When layered hexagonal (held flat) ZnO with In on 8.33% of the cation sites and compensating vacancies on 4.17% of the cation sites (stress-free, one quasi-random Zn42In4O48 cell) is calculated with DFT (LDA) (remark: not checked against measurements), the total energy relative to the wurtzite structure is 79.8 meV per formula unit.
When Sc on Zr's site in monoclinic ZrO2 (P21/c) (net spin 1 μB at charge 0 and 0 μB at charge -1) is calculated with DFT-HSE06 (remark: the same atoms are lower as another defect; such energies were too low in their lab check), the Eem^vert (e⁻ capture, initial q = 0) is 3.37 eV.